crystal & space group & functional & electron-phonon coupling strength λ & mean free path of electrons at room temperature [nm] \\
\hline
VCu & P21/m & PBEsol & 0.645 & 3.204 \\